First-principles data

GGA-PBEsol predicts that orthorhombic Y2InGaN4 (Amm2, #38) has a bulk modulus of 128 GPa.

r²SCAN predicts that monoclinic Zr8AgAuIn2 (C2/m, #12) (+3% biaxial strain in the (001) plane) (remark: doubtful) has an energy relative to the unstrained structure of 9.145 meV atom⁻¹.

HISS predicts that tetragonal LaPt2As2 (I4/mmm, #139) has a calculated energy gap of 0.00 eV.

GGA-PBEsol predicts that orthorhombic AgCNS (Pnnm, #58) (-1.5% biaxial strain in the (001) plane) has a lowest zone-center optical phonon frequency (negative if imaginary) of 17.57 cm-1.

r²SCAN predicts that AgNi2VS4 (P-42m) (+1.2% uniaxial strain along [110]) has a DOS near E_F (about ±0.2 eV) of 0.521 states/eV per atom, a degree of spin polarisation around E_F of -97.37 %, a largest on-site spin moment of 0.757 Bohr magnetons, an energy relative to the unstrained structure of 0.194 meV atom⁻¹ and a uniaxial stress (tension positive) of 0.320 GPa.

HISS gives face-centered cubic Pd (-0.75% biaxial strain in the (111) plane) a calculated energy gap of 0.00 eV. When unstrained Pd (Fm-3m) is measured, the band gap is 0 eV (a metal, no gap).

GGA-PBEsol gives TiRh2Sn (Fmmm) a DOS near E_F (about ±0.4 eV) of 0.609 states/eV per atom.

r²SCAN gives tetragonal PoAl2S4 (I4/m, #87) a mean atomic volume of 24.8 Å3/atom.

GGA-PBEsol gives Ca2Hf3O8 (C2/m) (+1.5% shear strain between [100] and [010]) an energy relative to the unstrained structure of 0.327 meV atom⁻¹ and a stress in shear of 0.502 GPa.

r²SCAN gives tetragonal AuGa5Te8 (P-42m, #111) a mean atomic volume of 31.1 Å3/atom.

r²SCAN gives monoclinic La2HfZn3In6 (C2/m, #12) a formation energy from the elements of -0.34 eV per atom.

r²SCAN predicts that tetragonal Ti4Pt4PbSi3 (I-42m, #121) has a lowest zone-center optical phonon frequency (negative if imaginary) of 94.99 cm-1, an average lattice thermal conductivity at 300 K of 14.10 W m⁻¹ K⁻¹, a phonon thermal conductivity perpendicular to the c-axis at 300 K of 14.58 W m⁻¹ K⁻¹, a c-axis κ_lat at 300 K of 13.14 W m⁻¹ K⁻¹ and an average lattice thermal conductivity of the isotopically pure crystal at 300 K of 14.31 W m⁻¹ K⁻¹.

HSE06 predicts that InGa2AlAs4 (I-42m) has a calculated smallest direct gap of 1.304 eV.

r²SCAN predicts that cubic Ba2CaSeO6 (Fm-3m, #225) has a density ρ of 5.892 g cm⁻³, a ⟨d_NN⟩ of 2.082 Å, a lattice parameter a of 8.203 Å and an average of the 6 shortest interatomic distances from the Ca site of 2.285 Å.

LDA predicts that tetragonal Ta2Si (I4/mcm, #140) (+2.4% uniaxial strain along [100]) has a DOS near E_F (about ±0.2 eV) of 0.567 states/eV per atom, an energy relative to the unstrained structure of 6.453 meV atom⁻¹ and a uniaxial stress (tension positive) of 5.716 GPa.

r²SCAN+rVV10+SOC gives monoclinic MgSbO2F (P2_1/m, #11) (+2% uniaxial strain along [001]) an energy relative to the unstrained structure of 1.431 meV atom⁻¹ and a uniaxial stress (tension positive) of 1.752 GPa.